clean Ge(100)-p(2×2) buckled-dimer surface after addition of 1.6 HF per nm², recoil ejection of GeF from the surface, kick along the outward normal to the group GeF as a whole, which has 3 Ge-Ge bonds to the surface and whose Ge lies 1.68 Å below the highest atom, 1.28 nm² cell at 0 K, one trajectory after a recoil of 6.676 eV; r2SCAN molecular dynamics; rise of the GeF (at 14.8 fs): 0.54 Å; rise of the GeF (at 29.8 fs): 1.03 Å; rise of the GeF (at 47.8 fs): 1.54 Å; rise of the GeF (at 67.3 fs): 2.02 Å; rise of the GeF (at 89.8 fs): 2.52 Å; rise of the GeF (at 115.3 fs): 3.02 Å